First-principles data

tetragonal Pd12NiSn3 [P4/mmm, No. 123], neutral nitrogen interstitial, vs. pure elements, 32 atoms/cell
functional: PET-OMat-S (machine-learned potential)
formation energy E_f: 0.70 eV

monoclinic In8Te3Se2S3 [Cm, No. 8], neutral tellurium vacancy (site 1 of 3), vs. pure elements, 48 atoms/cell
functional: r2SCAN+SOC
remark: doubtful: it includes the strain energy of another functional's geometry
formation energy E_f: 0.48 eV

monoclinic MgCd2Zn4O7 [Cm, No. 8], neutral oxygen vacancy (site 5 of 7), vs. pure elements, 42 atoms/cell
functional: PBEsol
formation energy E_f: 3.49 eV

tetragonal NbPd14Au [P4/mmm, No. 123], neutral gold antisite on the palladium site (site 2 of 5), vs. pure elements, 32 atoms/cell
functional: MACE-MPA-0 (machine-learned potential)
formation energy E_f: -0.25 eV

triclinic Cd3Hg2ZnTe6 [P1, No. 1], neutral tellurium vacancy (site 1 of 6), vs. pure elements, 36 atoms/cell
functional: HSE06
remark: doubtful: it includes the strain energy of another functional's geometry
formation energy E_f: 1.93 eV

triclinic Sc3PTe [P-1, No. 2], neutral oxygen interstitial, vs. pure elements, 30 atoms/cell
functional: r2SCAN
formation energy E_f: -5.65 eV

monoclinic Ge7S2SeTe4 [Cm, No. 8], neutral sulfur antisite on the germanium site (site 7 of 7), vs. pure elements, 42 atoms/cell
functional: BEEF-vdW
remark: doubtful: it includes the strain energy of another functional's geometry
formation energy E_f: 1.00 eV

tetragonal LaN2 [I4/mmm, No. 139], neutral nitrogen vacancy, La-rich limit, 24-atom supercell
functional: PET-OMat-S (machine-learned potential)
formation energy E_f: -1.50 eV

tetragonal CaLa4Se5 [I4/m, No. 87], neutral carbon interstitial, vs. pure elements, 30 atoms/cell
functional: r2SCAN+SOC
remark: doubtful: it includes the strain energy of another functional's geometry
formation energy E_f: 1.66 eV

orthorhombic In3GaAs3Sb [Pmm2, No. 25], neutral indium vacancy (next to 3 As and 1 Sb), vs. pure elements, 32 atoms/cell
functional: HSE06
formation energy E_f: 2.47 eV

rhombohedral Zr2ZnGa3 [R-3m, No. 166], neutral zirconium vacancy, vs. pure elements, 24 atoms/cell
functional: r2SCAN
formation energy E_f: 2.21 eV

trigonal Cd7ZnS5Se3 [P3m1, No. 156], neutral cadmium self-interstitial, vs. pure elements, 48 atoms/cell
functional: mBEEF
remark: doubtful: it includes the strain energy of another functional's geometry
formation energy E_f: 2.41 eV

monoclinic Zr2Ti6Si7Ge [Cm, No. 8], neutral silicon vacancy (site 3 of 5), vs. pure elements, 32 atoms/cell
functional: r2SCAN
formation energy E_f: 2.75 eV

Hf2ZrS4Te2 [P-3m1], neutral Te-on-S antisite (next to 3 Hf), 36-atom cell, from the pure elements
functional: r2SCAN+D3(BJ)
formation energy E_f: 1.53 eV

trigonal In2Ga4P3Sb3 [P3m1, No. 156], neutral antimony antisite on the indium site (next to 3 P and 1 Sb), vs. pure elements, 48 atoms/cell
functional: AM05
remark: doubtful: it includes the strain energy of another functional's geometry
formation energy E_f: 1.82 eV

rhombohedral PdNi3Se6 [R3, No. 146], neutral palladium self-interstitial, vs. pure elements, 30 atoms/cell
functional: r2SCAN+rVV10
formation energy E_f: 0.05 eV